Computed values

Compound  Symmetry  Case  Theory  Remark  Result  experiment
C2 Ge1 Si8 Sn1  Cm  -  PET-OMat-S (machine-learned potential)  -  transverse speed of sound in a polycrystal 3.860 km/s; elastic Debye temperature 490.1 K  -
corundum-type indium oxide  R-3c  (0001) surface plane, d<sub>slab</sub> = 4.9 Å  DFT (LDA)  -  calculated band gap 1.07 eV  bulk In2O3 (corundum (α), R-3c): optical gap 3.7 eV
Ca2 O5 Sr3  C2/m  -  DFT (LDA)  -  formation energy -3.19 eV per atom  -
In4 S1 Se3  Cm  -  PBE+D3  doubtful: it includes the strain energy of another functional's geometry  formation energy -0.56 eV per atom  -
CsRbNaScF6  F-43m  -  SevenNet-l3i5+D3(BJ) (machine-learned potential)  -  bulk modulus 38 GPa  -
Al2 B4 N1 P5  C222  -  RPBE  doubtful: it includes the strain energy of another functional's geometry  formation energy -0.14 eV per atom  -
Cl2 Cs1 I1 Pb1  P4/mmm  -  DFT-PBE  -  bulk modulus 19 GPa  -
Al2 Ga1 In2 N5  R3m  sulfur-on-nitrogen substitution (next to 3 Ga and 1 In), site fraction 1/15  MACE-MPA-0 (machine-learned potential)  -  substitution energy 0.28 eV  -
Mg1 O2 Zn1  P3m1  (11-20) surface plane, d<sub>slab</sub> = 6.6 Å  revPBE  -  ionization energy 5.63 eV  -
aluminum phosphide (AlP)  -  slab cut parallel to the (110) plane, approx. thickness 10 Å, As instead of the outermost P  DFT-r2SCAN  -  calculated band gap 1.12 eV  -
Al3 Cu1 Pt1 Ti1  Amm2  (010) surface plane, d<sub>slab</sub> = 7.4 Å  DFT-PBEsol  -  mean distance to the nearest neighbour 2.576 Å; distance between the film's outermost nuclei 5.707 Å; shortest distance between two atoms 2.504 Å  -
C1 N3 Ti4  Pm-3m  niobium-on-titanium substitution (next to 6 N), 25% Nb-doped  PW91  -  density of states within about 0.4 eV of the Fermi level 0.372 states/eV per atom  -